{"formula": "Bi single atom on pristine 1T-phase ZrS₂ monolayer, free-standing", "case": "at the relaxed adatom position", "xc": "r²SCAN+rVV10", "remark": "this method missed its lab check", "distance from the sheet's mid-plane [Å]": 3.10}
{"formula": "single Zr atom on freestanding pristine monolayer 1H-MoTe₂", "case": "at its most stable site", "xc": "r²SCAN+rVV10", "distance from the sheet's mid-plane [Å]": 0.00, "Bader effective charge of Zr, positive for electron loss [e]": 1.50, "local magnetic moment on the Zr atom from Hirshfeld partitioning [Bohr magnetons]": 0.00, "net spin magnetization [Bohr magnetons]": 0, "minimum Zr–Mo distance [Å]": 2.61, "minimum Zr–Te distance [Å]": 2.73}
{"formula": "Zr adatom on freestanding h-BN monolayer with one missing hexagonal ring (six atoms)", "case": "at its most stable site", "xc": "r²SCAN+rVV10", "distance from the sheet's mid-plane [Å]": 0.00, "Bader effective charge of Zr, positive for electron loss [e]": 1.58, "local magnetic moment on the Zr atom from Hirshfeld partitioning [Bohr magnetons]": 1.23, "net spin magnetization [Bohr magnetons]": 2, "minimum Zr–N distance [Å]": 2.19, "minimum Zr–B distance [Å]": 2.43}
{"formula": "one In atom on free-standing graphene with a single C vacancy, at 6% biaxial tension", "case": "at the transition state for passing through", "xc": "r²SCAN+rVV10", "distance from the sheet's mid-plane [Å]": 0.00, "Bader effective charge of In, positive for electron loss [e]": 1.24, "local magnetic moment on the In atom from Hirshfeld partitioning [Bohr magnetons]": 0.07, "net spin magnetization [Bohr magnetons]": 1, "minimum In–C distance [Å]": 1.94, "sheet deformation energy [eV]": 1.06}
{"formula": "one Ca atom on free-standing pristine hexagonal bilayer SiO2", "case": "at the transition state for passing through", "xc": "r²SCAN+rVV10", "distance from the sheet's mid-plane [Å]": 0.00, "Bader effective charge of Ca, positive for electron loss [e]": 1.08, "local magnetic moment on the Ca atom from Hirshfeld partitioning [Bohr magnetons]": 0.34, "net spin magnetization [Bohr magnetons]": 0, "minimum Ca–O distance [Å]": 2.87, "minimum Ca–Si distance [Å]": 3.44}
{"formula": "one Cu atom on free-standing graphene with a single C vacancy, at 6% biaxial tension", "case": "where it lands", "xc": "r²SCAN+rVV10", "remark": "this method missed its lab check", "distance from the sheet's mid-plane [Å]": 0.62}
{"formula": "single Pd atom on freestanding monolayer 1H-MoSe₂ with one Mo and its six coordinating Se atoms removed", "case": "at the relaxed adatom position", "xc": "r²SCAN+rVV10", "remark": "this method missed its lab check", "distance from the sheet's mid-plane [Å]": 0.08}
{"formula": "one Rh atom on free-standing monolayer 1H-NbS2 with two S vacancies, one in each face and as close as they can be", "case": "where it lands", "xc": "rev-vdW-DF2", "remark": "the same calculation in r2SCAN+rVV10 missed its lab check", "distance from the sheet's mid-plane [Å]": 1.17}
{"formula": "one Bi atom on free-standing monolayer 1H-MoS2 with two S vacancies, one in each face and as close as they can be", "case": "at the transition state for passing through", "xc": "r²SCAN+rVV10", "distance from the sheet's mid-plane [Å]": 0.00, "Bader effective charge of Bi, positive for electron loss [e]": -0.04, "local magnetic moment on the Bi atom from Hirshfeld partitioning [Bohr magnetons]": 0.01, "net spin magnetization [Bohr magnetons]": 1, "minimum Bi–Mo distance [Å]": 2.55, "sheet deformation energy [eV]": 5.21}
{"formula": "lone Ni atom on free-standing graphene with a single C vacancy, strained by +4% biaxially", "case": "transition-state structure for through-plane migration across the sheet", "xc": "r²SCAN+rVV10", "distance from the sheet's mid-plane [Å]": 0.00, "Bader effective charge of Ni, positive for electron loss [e]": 0.57, "local magnetic moment on the Ni atom from Hirshfeld partitioning [Bohr magnetons]": 0.21, "net spin magnetization [Bohr magnetons]": 0, "minimum Ni–C distance [Å]": 1.75, "sheet deformation energy [eV]": 0.47}
{"formula": "isolated Y adatom on free-standing graphene containing a Stone-Wales defect", "case": "transition-state structure for through-plane migration across the sheet", "xc": "r²SCAN+rVV10", "remark": "the atom heals the defect", "distance from the sheet's mid-plane [Å]": 0.14, "Bader effective charge of Y, positive for electron loss [e]": 1.91, "local magnetic moment on the Y atom from Hirshfeld partitioning [Bohr magnetons]": 0.01, "net spin magnetization [Bohr magnetons]": 1, "minimum Y–C distance [Å]": 2.14, "sheet deformation energy [eV]": 9.56}
{"formula": "one Ta atom on substrate-free monolayer 1H-MoTe₂ with one vacant Mo site", "case": "at its most stable site", "xc": "r²SCAN+rVV10", "distance from the sheet's mid-plane [Å]": 0.00, "Bader effective charge of Ta, positive for electron loss [e]": 1.31, "local magnetic moment on the Ta atom from Hirshfeld partitioning [Bohr magnetons]": 0.07, "net spin magnetization [Bohr magnetons]": 1, "minimum Ta–Te distance [Å]": 2.75}
{"formula": "single Zr atom on unsupported graphene with a six-carbon pore, one hexagon in size, whose 6 pore-edge atoms are substituted by O", "case": "at the relaxed adatom position", "xc": "r²SCAN+rVV10", "remark": "this method missed its lab check", "distance from the sheet's mid-plane [Å]": 0.00}
{"formula": "single Ir atom on free-standing graphene with a six-atom hole (one ring)", "case": "at the relaxed adatom position", "xc": "r²SCAN+rVV10", "remark": "this method missed its lab check", "distance from the sheet's mid-plane [Å]": 0.00}
{"formula": "one Nb atom on free-standing monolayer 1H-WS2 with two neighbouring empty S columns", "case": "at the transition state for passing through", "xc": "r²SCAN+rVV10", "distance from the sheet's mid-plane [Å]": 0.38, "Bader effective charge of Nb, positive for electron loss [e]": 1.06, "local magnetic moment on the Nb atom from Hirshfeld partitioning [Bohr magnetons]": 0.04, "net spin magnetization [Bohr magnetons]": 1, "minimum Nb–W distance [Å]": 2.43, "minimum Nb–S distance [Å]": 2.46}
{"formula": "one Cr adatom on freestanding monolayer h-BN with a single V_B, in-plane lattice expanded by 6% biaxially", "case": "transition-state structure for through-plane migration across the sheet", "xc": "r²SCAN+rVV10", "distance from the sheet's mid-plane [Å]": 0.00, "Bader effective charge of Cr, positive for electron loss [e]": 1.51, "local magnetic moment on the Cr atom from Hirshfeld partitioning [Bohr magnetons]": 2.86, "net spin magnetization [Bohr magnetons]": 3, "minimum Cr–N distance [Å]": 1.83, "sheet deformation energy [eV]": 0.43}
{"formula": "one Co atom adsorbed on 6% biaxially tensile-strained free-standing pristine monolayer h-BN", "case": "at the relaxed adatom position", "xc": "r²SCAN+rVV10", "remark": "this method missed its lab check", "distance from the sheet's mid-plane [Å]": 1.72}
{"formula": "one Zr atom on substrate-free monolayer 1H-TaS₂ with one vacant Ta site", "case": "at the relaxed adatom position", "xc": "rev-vdW-DF2", "remark": "the same calculation in r2SCAN+rVV10 missed its lab check", "distance from the sheet's mid-plane [Å]": 2.53}
{"formula": "single xenon atom on a suspended graphene membrane with one six-membered ring removed and the 6 pore-rim atoms replaced by oxygen", "case": "at the equilibrium physisorption geometry", "xc": "r²SCAN+rVV10", "distance from the midplane of the sheet [Å]": 2.46, "lateral distance d_lat to the centre of the defect [Å]": 0.03, "Bader net charge Q_Xe [e]": 0.02, "nearest-neighbor distance from guest Xe to sheet O [Å]": 3.73, "largest shift in position of a sheet atom [Å]": 0.01, "total magnetic moment μ_tot (spin contribution) [Bohr magnetons]": 0.00}
{"formula": "single Re atom on free-standing graphene with a six-atom hole (one ring)", "case": "at the relaxed adatom position", "xc": "r²SCAN+rVV10", "remark": "this method missed its lab check", "distance from the sheet's mid-plane [Å]": 0.00}
{"formula": "one Ar atom on free-standing pristine monolayer InSe", "case": "at the equilibrium physisorption geometry", "xc": "r²SCAN+rVV10", "distance from the midplane of the sheet [Å]": 5.88, "Bader net charge Q_Ar [e]": -0.01, "nearest-neighbor distance from guest Ar to sheet Se [Å]": 3.93, "nearest-neighbor distance from guest Ar to sheet In [Å]": 4.48, "largest shift in position of a sheet atom [Å]": 0.01, "total magnetic moment μ_tot (spin contribution) [Bohr magnetons]": 0.00}
{"formula": "lone Cd atom on free-standing graphene with a V3 trivacancy", "case": "at the relaxed adatom position", "xc": "r²SCAN+rVV10", "remark": "this method missed its lab check", "distance from the sheet's mid-plane [Å]": 1.31}
{"formula": "free-standing pristine h-BN monolayer with one Sb adatom", "case": "at the relaxed adatom position", "xc": "r²SCAN+rVV10", "remark": "this method missed its lab check", "distance from the sheet's mid-plane [Å]": 3.50}
{"formula": "single Co atom on freestanding pristine monolayer 1H-MoSe₂", "case": "transition-state structure for through-plane migration across the sheet", "xc": "r²SCAN+rVV10", "distance from the sheet's mid-plane [Å]": 2.66, "Bader effective charge of Co, positive for electron loss [e]": 0.45, "local magnetic moment on the Co atom from Hirshfeld partitioning [Bohr magnetons]": 1.49, "net spin magnetization [Bohr magnetons]": 1, "minimum Co–Se distance [Å]": 2.16, "minimum Co–Mo distance [Å]": 2.85}